First-principles data

With HSE06+D3(BJ), we obtain for Pt3 S5 Se5 Sn2 (P3m1, No. 156) (using the Ti2Pt3S5Se5 cell parameters) a theoretical smallest direct gap of 1.259 eV.
Calculations on B1 Br1 Cl1 I1 (P2_1/m, No. 11) ((010) in-plane biaxial strain of +1%, no out-of-plane cell relaxation) with HSE06+D3 yield a theoretical smallest direct gap of 4.730 eV.
With DFT (LDA), we obtain for C6H8Al2O4 (P-1) a theoretical smallest direct gap of 3.379 eV.
Calculations on Mg2 S4 Si1 (P-3m1, No. 164) (+2% [11-20] uniaxial strain, lateral dimensions fixed) with PBE0 yield a theoretical smallest direct gap of 4.013 eV.
Calculations on Be1 Hg3 Te4 (R3m, No. 160) with HSE12 yield a theoretical smallest direct gap of 0.780 eV.
Calculations on Ba9 C9 Se1 Te2 (P-62m, No. 189) with DD-PBE0 yield a theoretical smallest direct gap of 1.814 eV.
Calculations on Cd6 S5 Te1 (R3, No. 146) (+0.5% uniaxial strain parallel to [1-100]) with EV93 yield a theoretical smallest direct gap of 1.574 eV.
With r2SCAN+D3(BJ)-ATM, we obtain for Br4 C4 S3 (P-1, No. 2) (+1.5% (010) biaxial strain) a theoretical smallest direct gap of 1.646 eV.